Calculated properties

| formula | symmetry | case | theory | remark | result |
|---|---|---|---|---|---|
| TaLa2NaO6 | P2_1/c, monoclinic | +2.4% biaxial strain in the (100) plane, other dimensions held | DFT (PBEsol) | - | theoretical band gap 4.00 eV |
| AlPt3Mg4 | P4/mmm, tetragonal | - | DFT (PBEsol) | - | volume 16.0 Å³/atom |
| AgCO3 | R-3c, rhombohedral | +3% biaxial strain in the (0001) plane | r2SCAN meta-GGA | - | volume 11.5 Å³/atom |
| Sn2CuNiPd4 | Pmmm, orthorhombic | - | r2SCAN meta-GGA | - | longest distance from Ni to its first shell of neighbours 2.802 Å |
| Ni2TiSi6 | P-3m1, trigonal | -3% biaxial strain in the (0001) plane, other dimensions held | DFT-LDA | - | density of states within about 0.2 eV of the Fermi level 0.362 states/eV per atom |
| Ga4RhRu5Mn2 | Cm, monoclinic | - | DFT (PBEsol) | not the ground state | net magnetic moment 0.43 μB/atom |
| Ru3Ti5 | P4/mmm, tetragonal | - | r2SCAN meta-GGA | - | lattice constant a 3.071 Å; lattice constant c 12.67 Å; density 7.536 g/cm³; mean distance to the nearest neighbour 2.643 Å; shortest distance from Ru to its first shell of neighbours 2.637 Å; longest distance from Ru to its first shell of neighbours 2.662 Å |
| NiPd3Mn4 | I4/mmm, tetragonal | on the lattice of Mn4Co3Ni | DFT (PBEsol) | - | density of states within about 0.2 eV of the Fermi level 0.890 states/eV per atom; spin polarisation near the Fermi level -30.40 %; largest spin moment on one atom 3.406 μB; magnetocrystalline anisotropy (positive for an easy axis) 0.003 meV/atom; magnetocrystalline anisotropy per volume (positive for an easy axis) 0.047 MJ/m³; orbital moment of the most magnetic element 0.008 μB |